Zr3SiB5 (P-62m) / DFT (r2SCAN) / cell volume per atom: 11.2 A^3/atom
RuB (P-6m2) / DFT (r2SCAN) / cell volume per atom: 10.1 A^3/atom